At the TASK level, molybdenum on the silicon site near the a-SiO2/1L-MoS2 interface (6.9 Å from interface 2 in a-SiO2, coordinated by 4 O) (remark: one site in one model; the same calculation in HSE06 missed its lab check) shows a Fermi level at the +1/0 charge-state crossover, relative to the monolayer MoS2 VBM of 0.38 eV.